Within r2SCAN, Sc5Ga (Cmmm) is found to have an elastic modulus c44 of 53.8 GPa, an elastic modulus c55 of 53.6 GPa and an elastic modulus c66 of 55.7 GPa.